- c-boron nitride, Cu in an interstitial position (Cu_i), 1×10²⁰ cm⁻³ of defects in the -1 charge state, neglecting phonon-carrier scattering: HSE06 (partly with r2SCAN force constants) + T-matrix and Boltzmann transport (remark: the same calculation in r2SCAN missed its lab check on dopants that give free carriers; the defect's scattering is probably a little low; from a small supercell, whose images affect the defect strongly) lattice thermal conductivity at 300 K (with only the defect's force-constant change, as if it had no mass) 341 W/(m K)
- monoclinic gallium oxide, Sn on the Ga site (Sn_Ga), q = +1 defects on Ga(oct) sites at 1E20/cm³, excl. free-carrier scattering, directional avg.: r2SCAN + T-matrix and Boltzmann transport (remark: this method missed its lab check on dopants that give free carriers; the defect's scattering is probably a little low) lattice thermal conductivity at 300 K (with only the defect's force-constant change) 18.1 W/(m K)
- wurtzite GaN (space group P63mc), interstitial O, charge -2, no free-carrier scattering, 1e20 defects/cm³: HSE06 (partly with r2SCAN force constants) + T-matrix and Boltzmann transport (remark: the same calculation in r2SCAN missed its lab check on dopants that give free carriers; the defect's scattering is probably a little low) lattice thermal conductivity at 300 K (perpendicular to c) 103 W/(m K), lattice thermal conductivity at 300 K (along c) 99.3 W/(m K)
- 4H-silicon carbide, Mg on the C site (Mg_C), 4H, C(k) site, q = 0, Mg relaxes off-site to a geometry resembling Mg_i–V_C, direction-averaged: HSE06 (partly with r2SCAN force constants) + T-matrix and Boltzmann transport (remark: the same calculation in r2SCAN missed its lab check; rough, as it's largely extrapolated to long waves; from a small supercell, whose images affect the defect strongly) lattice thermal conductivity at 300 K (1e21 defects/cm³) 66.2 W/(m K)
- monoclinic hafnium oxide (space group P2_1/c, #14), hafnium monovacancy (V_Hf), q = -4, without scattering by free carriers, defect density 1e20 cm^-3, a < b < c setting: PBEsol (partly with r2SCAN force constants) + T-matrix and Boltzmann transport (remark: the same calculation in r2SCAN missed its lab check on dopants that give free carriers; the defect's scattering is probably a little low; the change in the bonds probably reaches beyond the atoms calculated; the host's anharmonic force constants fit less well than usual; a lower structure may have been missed; this charge state may not be the stable one) lattice thermal conductivity at 300 K (along a) 8.04 W/(m K), lattice thermal conductivity at 300 K (along b) 9.31 W/(m K), lattice thermal conductivity at 300 K (perpendicular to a and b) 7.14 W/(m K)
- alpha-alumina (space group R-3c, #167), Mg on the Al site (Mg_Al), charge state -1, free-carrier scattering neglected, defect concentration 1 × 10²⁰ cm⁻³, directionally averaged: PBEsol (partly with r2SCAN force constants) + T-matrix and Boltzmann transport (remark: the same calculation in r2SCAN missed its lab check on dopants that give free carriers; the defect's scattering is probably a little low) lattice thermal conductivity at 300 K (free paths limited by boundaries to 20 nm) 12.2 W/(m K), lattice thermal conductivity at 300 K (free paths limited by boundaries to 100 nm) 20.4 W/(m K), lattice thermal conductivity at 300 K (free paths limited by boundaries to 1000 nm) 29.9 W/(m K)
- zinc-blende GeSi (space group F-43m, #216), Fe on the Ge site (Fe_Ge), ordered cell, 1 × 10²⁰ defects per cm³, each with charge -1 and 1 unpaired spin, no phonon scattering by free carriers: HSE06 (partly with r2SCAN force constants) + T-matrix and Boltzmann transport (remark: the same calculation in r2SCAN missed its lab check on dopants that give free carriers; leaves out scattering by the defect's spin or reorientation; rough, as its electronic state depends on the k-points; the real, disordered material conducts heat much less well) lattice thermal conductivity at 300 K (with only the defect's mass change) 122 W/(m K), lattice thermal conductivity at 300 K (with only the defect's force-constant change) 30.0 W/(m K)
- silicon, Ti in an interstitial position (Ti_i), charge state +1, 3 unpaired electrons, free-carrier scattering neglected: PBEsol (partly with r2SCAN force constants) + T-matrix and Boltzmann transport (remark: the same calculation in r2SCAN missed its lab check on dopants that give free carriers; leaves out scattering by the defect's spin or reorientation) lattice thermal conductivity at 300 K (1e17 defects/cm³) 131 W/(m K), lattice thermal conductivity at 300 K (1e18 defects/cm³) 130 W/(m K), lattice thermal conductivity at 300 K (1e19 defects/cm³) 121 W/(m K), lattice thermal conductivity at 300 K (1e20 defects/cm³) 82.8 W/(m K), lattice thermal conductivity at 300 K (1e21 defects/cm³) 35.8 W/(m K)
- germanium, substitutional Be (Be_Ge), 1×10²⁰ cm⁻³ of defects in the -2 charge state, neglecting phonon-carrier scattering: HSE06 (partly with r2SCAN force constants) + T-matrix and Boltzmann transport (remark: the same calculation in r2SCAN missed its lab check on dopants that give free carriers; from a small supercell, whose images affect the defect strongly) lattice thermal conductivity at 300 K (with only the defect's mass change) 56.5 W/(m K), lattice thermal conductivity at 300 K (with only the defect's force-constant change) 58.0 W/(m K)
- indium gallium zinc oxide (space group R3m, #160), Y on the Ga site (Y_Ga), ordered structural model, uncharged defects at 1 × 10²⁶ m⁻³, orientation-averaged: r2SCAN + T-matrix and Boltzmann transport (remark: this method missed its lab check; the real, disordered material conducts heat much less well) lattice thermal conductivity at 300 K (free paths limited by boundaries to 20 nm) 5.24 W/(m K), lattice thermal conductivity at 300 K (free paths limited by boundaries to 100 nm) 9.11 W/(m K), lattice thermal conductivity at 300 K (free paths limited by boundaries to 1000 nm) 15.5 W/(m K)
- indium phosphide, Au on the In site (Au_In), 1×10²⁰ cm⁻³ of defects in the -2 charge state, neglecting phonon-carrier scattering: HSE06 (partly with r2SCAN force constants) + T-matrix and Boltzmann transport (remark: the same calculation in r2SCAN missed its lab check on dopants that give free carriers) lattice thermal conductivity at 300 K (with only the defect's mass change) 34.0 W/(m K)
- aluminum nitride, Na in an interstitial position (Na_i), charge state +1, free-carrier scattering neglected, directionally averaged: HSE06 (partly with r2SCAN force constants) + T-matrix and Boltzmann transport (remark: the same calculation in r2SCAN missed its lab check on dopants that give free carriers; the defect's scattering is probably a little low) lattice thermal conductivity at 300 K (1e17 defects/cm³) 340 W/(m K), lattice thermal conductivity at 300 K (1e18 defects/cm³) 337 W/(m K), lattice thermal conductivity at 300 K (1e19 defects/cm³) 313 W/(m K), lattice thermal conductivity at 300 K (1e20 defects/cm³) 212 W/(m K), lattice thermal conductivity at 300 K (1e21 defects/cm³) 91.1 W/(m K)
- gallium arsenide, H on the As site (H_As), q = +2, H relaxed off-site, no electron–phonon scattering: r2SCAN + T-matrix and Boltzmann transport (remark: this method missed its lab check on dopants that give free carriers; the defect's scattering is probably a little low; rough, as an atom is too loosely held to be harmonic) lattice thermal conductivity at 300 K (1e17 defects/cm³) 42.4 W/(m K), lattice thermal conductivity at 300 K (1e18 defects/cm³) 40.6 W/(m K), lattice thermal conductivity at 300 K (1e19 defects/cm³) 31.1 W/(m K), lattice thermal conductivity at 300 K (1e20 defects/cm³) 14.0 W/(m K), lattice thermal conductivity at 300 K (1e21 defects/cm³) 4.55 W/(m K)
- aluminum antimonide, B on the Sb site (B_Sb), 1×10²⁰ cm⁻³ of defects in the -2 charge state, neglecting phonon-carrier scattering: r2SCAN + T-matrix and Boltzmann transport (remark: this method missed its lab check on dopants that give free carriers; the defect's scattering is probably a little low) lattice thermal conductivity at 300 K (with only the defect's force-constant change) 34.9 W/(m K)
- magnesium oxide, Fe on the Mg site (Fe_Mg), charge state +1, 5 unpaired electrons, free-carrier scattering neglected, defect concentration 1 × 10²⁰ cm⁻³: r2SCAN + T-matrix and Boltzmann transport (remark: this method missed its lab check on dopants that give free carriers; leaves out scattering by the defect's spin or reorientation) lattice thermal conductivity at 300 K (with only the defect's mass change) 46.9 W/(m K)
- aluminum arsenide, H on the As site (H_As), off-centre H configuration, q = +2, n_def = 1 × 10^20 cm^-3, phonon–electron scattering omitted: r2SCAN + T-matrix and Boltzmann transport (remark: this method missed its lab check on dopants that give free carriers) lattice thermal conductivity at 300 K (with only the defect's mass change) 55.5 W/(m K)